Computed values

Crystal & Symmetry & Theory & Remark & Energy of formation [eV/atom] \\
\hline
C10H8N2 & P21/c & HSE06+D3(BJ) & doubtful: it includes the strain energy of another functional's geometry & 0.13 \\
monoclinic NbPtS2Se2 & Cm & HSE06+D3(BJ) & doubtful: it includes the strain energy of another functional's geometry & -0.67 \\
monoclinic zirconium germanate & P2_1/c & SCAN & doubtful: it includes the strain energy of another functional's geometry & -2.74 \\
tetragonal Hf2Ir2Zn & P4/mbm & MS0 & doubtful: it includes the strain energy of another functional's geometry & -0.64 \\
trigonal ordered W0.25Mo0.75S1.75Te0.25 & P3m1 & DFT-LDA & doubtful: it includes the strain energy of another functional's geometry & -0.95 \\
C2H4N2S2 & P21/c & rVV10 & - & -0.01 \\
tetragonal Pd5Cu3 & P4/mmm & DFT-LDA & doubtful: it includes the strain energy of another functional's geometry & -0.06 \\
monoclinic ordered SbGaS2.5Se0.5 & C2 & HSE06 hybrid DFT & - & -0.39 \\
hexagonal W2AlC & P6_3/mmc & DFT (PBEsol) & - & -0.03 \\
hexagonal CsGeBi & P6_3mc & PET-OMat-S (machine-learned potential) & - & -0.14 \\
trigonal Ta3V2Mo4 & P-3m1 & r2SCAN meta-GGA & - & -0.10 \\
MgZn4S3Se2 & Imm2 & PET-OMat-S (machine-learned potential) & - & -0.88 \\
trigonal WSn4C5 & P3m1 & r2SCAN meta-GGA & - & 0.78 \\
orthorhombic Sn2BiScSe5 & Cmc2_1 & DFT (PBEsol) & - & -0.67 \\
cubic silane & I-43m & RPA@r²SCAN & - & 0.00 \\
tetragonal WGeO4 & P4/mmm & SCAN & doubtful: it includes the strain energy of another functional's geometry & -1.53 \\
monoclinic Ce2IrGe & P2_1/m & r2SCAN meta-GGA & doubtful: it includes the strain energy of another functional's geometry & -0.85 \\
rhombohedral Mo2CoAl3 & R-3m & SevenNet-l3i5 (machine-learned potential) & - & -0.29 \\
orthorhombic ordered Hg0.5Mg0.25Zn0.25Se & Ama2 & PET-MAD-S 1.6 (machine-learned potential) & - & -0.70 \\
tetragonal TaIr & P4/nmm & DFT-LDA & doubtful: it includes the strain energy of another functional's geometry & -0.32 \\
HgSiSe & P21/m & PET-OMat-S (machine-learned potential) & doubtful: it relaxed to a cell whose proportions differ from the given one's by over 8% & 0.02 \\
monoclinic MgMnCl4 & P2/m & rev-vdW-DF2 & - & -1.62 \\
tetragonal TaCo4Ge5 & P4/mmm & DFT (PBEsol) & - & -0.09 \\
WMoCo6 & P-6m2 & r2SCAN meta-GGA & - & 0.09 \\